Calculated properties

Task: estimate the PET-MAD-S 1.6 (machine-learned potential) result for K₂LiP in R3m (remark: doubtful: it relaxed to a cell whose proportions differ from the given one's by over 8%; without LO-TO splitting).
Answer: ω_max(Γ) 308 cm^-1

Q: What does HSE give for Al₂As₂InN in Imm2 (remark: without LO-TO splitting)?
A: The ω_max(Γ) is 725 cm^-1.

Task: estimate the GGA-PBEsol result for CrO₂Sn in P6₃/mmc (+0.75% biaxial strain in the (11-20) plane) (remark: without LO-TO splitting).
Answer: ω_max(Γ) 539 cm^-1

Task: estimate the r²SCAN result for Co₂La₂PbSi in P4mm (on the lattice of La2Co2GeSi) (remark: without LO-TO splitting).
Answer: ω_max(Γ) 367 cm^-1